Calculated properties

Ti migration by the interstitial mechanism in monoclinic ZrO2 (P21/c) (path: the lowest for long-range travel along one line, charge +2) was studied in HSE06 (remark: a change of spin could lower the barrier; not checked against measurements), where its migration barrier equals 2.62 eV, its migration volume (positive if pressure raises the barrier) equals 10.7 Å³, its slope of the migration barrier with tensile biaxial strain in the (001) plane equals -12 meV/% and its slope of the migration barrier with tensile strain under uniaxial stress along [100] equals -99 meV/%.

Within PBEsol, wurtzite Al0.75Sc0.25N with B on 8.33% of the cation sites ((0001) film at -1% biaxial strain, one quasi-random Al32Sc12B4N48 cell, single domain) (remark: not checked against measurements) is found to have an elastic constant C11 of 292 GPa, an elastic constant C12 of 142 GPa, an elastic constant C13 of 121 GPa, an elastic constant C33 of 244 GPa and an elastic constant C44 of 87 GPa.

Within transition-state theory on HSE06-D3(BJ)//r2SCAN+rVV10, the reaction AlCl3(g) → AlCl2* + Cl* (dissociative adsorption) at two bonded surface atoms (bare Si and bare Si) on H-covered Si(110) surface, apart from the reacting sites (1.25 nm² supercell) (remark: r2SCAN+rVV10 missed its lab check on barriers; a higher saddle may lie on the way; the saddle covers only a later part of the step) is found to have a log10 of the rate constant of crossing the barrier in s⁻¹ (from the start of the path, 1000 °C) of 12.5.

the gas-phase dissociative ionization e⁻ + In(vinyl)3 → In(vinyl)2⁺ + C2H3 + 2 e⁻ was studied in ωB97M-V//ωB97X-D3(BJ) (remark: not checked against measurements), where its thermochemical threshold energy at 0 K equals 9.06 eV.

Within r2SCAN+rVV10, one Cl2 molecule in densified glassy SiO2 (at the migration bottleneck of one glass model, inside a ring with 9 Si and 9 O members, centred 1.96 Å from the nearest atom before gas insertion, tightest contact 2.59 Å from guest Cl to host O) (remark: not checked against measurements; the glass is a bond-switching model; for the intact gas, which may also react with the glass) is found to have a barrier to permeation (highest point of the easiest path through the glass, relative to the free gas) of 2.55 eV, a barrier to diffusion (highest point of the easiest path through the glass, relative to the lowest site) of 2.66 eV and a zero-point correction to the barrier to permeation of 0.05 eV.

A substitutional carbon impurity at the nitrogen site complexed with interstitial hydrogen in wurtzite AlN (charge +1, spin 1/2, about Cs symmetry, nucleus: Al with 3 N at 1.84 to 1.85 Å and 1 C at 2.22 Å, 2.22 Å from the atom with the most spin) was studied in PBEsol on HSE06 geometries (remark: the isotropic part lacks core polarization), where its isotropic ²⁷Al hyperfine coupling a equals -12.9 MHz and its axial ²⁷Al hyperfine coupling b (A∥ = a + 2b) equals 8.02 MHz.

the gas-phase reaction Rh(acac)3 → Rh(acac)2 + acac (acac: acetylacetonato) was studied in a collision-limit estimate on ωB97M-V//PBE0-D3(BJ) (remark: not checked against measurements), where its log10 of an upper bound on the high-pressure rate constant in s⁻¹ (200 °C) equals -8.4, its log10 of an upper bound on the high-pressure rate constant in s⁻¹ (300 °C) equals -3.0 and its log10 of an upper bound on the high-pressure rate constant in s⁻¹ (400 °C) equals 0.8.

A substitutional fluorine impurity at the silicon site in Si2Ti (Fddd, No. 70) (a < b < c) was studied in r²SCAN (remark: not checked against measurements), where its formation energy relative to that of F's most stable site (extreme Ti-rich limit, where a native defect costs no energy) equals 0.00 eV, its formation energy relative to that of F's most stable site (extreme Si-rich limit, where a native defect costs no energy) equals 1.84 eV and its formation energy relative to that of F's most stable site (chemical potentials midway between their two extremes) equals 0.00 eV.

Within transition-state theory on HSE06-D3(BJ)//r2SCAN+rVV10 with a ωB97M-V cluster correction, the etch step (*Ge)3GeH + HF(g) + HF(g) → (*Ge)3GeF + HF(g) + H2(g) (HF replacing H, with a second HF as the proton's relay) on Ge(111) surface with each topmost Ge atom bonded to one H atom (cell area 1.25 nm²) (remark: r2SCAN+rVV10 missed its lab check on barriers) is found to have a log10 of the rate constant of crossing the barrier in s⁻¹ (from the adsorbed state, 25 °C) of -11.1, a log10 of the rate constant of crossing the barrier in s⁻¹ (from the adsorbed state, 250 °C) of -1.3 and a log10 of the rate constant of crossing the barrier in s⁻¹ (from the adsorbed state, 600 °C) of 3.8.

Within transition-state theory with Eckart tunneling on PW6B95-D3(BJ)//ωB97X-D3(BJ), the homogeneous gas-phase silylation step Hf(CH3O)4 + SiH4 → Hf(CH3O)3(SiH3) + CH3OH (remark: not checked against measurements) is found to have a log10 of the rate constant in cm³ molecule⁻¹ s⁻¹ (100 °C, high-pressure limit) of -33.4, a log10 of the rate constant in cm³ molecule⁻¹ s⁻¹ (200 °C, high-pressure limit) of -28.8, a log10 of the rate constant in cm³ molecule⁻¹ s⁻¹ (300 °C, high-pressure limit) of -25.8 and a log10 of the rate constant in cm³ molecule⁻¹ s⁻¹ (400 °C, high-pressure limit) of -23.6.

bilayer WSSe with the S–S interface (Se–W–S/S–W–Se) and AbA BcB stacking (sites labeled bottom to top, uppercase for anions and lowercase for cations) was studied in optB86b-vdW (remark: not checked against measurements; sensitive to the choice of valence shells), where its interlayer spacing between the facing atomic planes equals 3.030 Å.

Within r2SCAN on r2SCAN+rVV10 geometries, the reaction Si-CH3 + CH3OH → Si-OCH3 + CH4 of one molecule with one Si-CH3 bond in hydrogenated amorphous silicon carbonitride (SiCN:H) with 39% H (modelled as Si36N22C28H54) (at one 1.86 Å bond picked as typical, with the attacked Si bonded to 3 N and 1 C, and the leaving C to 3 H and 1 Si at angles of 109°, 112° and 113° to the bond) (remark: the same calculation in r2SCAN+rVV10 missed its lab check on reaction energies; the glass is a bond-switching model) is found to have a reaction energy (from the free gas and the empty glass, with the by-product removed to the gas, negative if favourable) of -1.30 eV.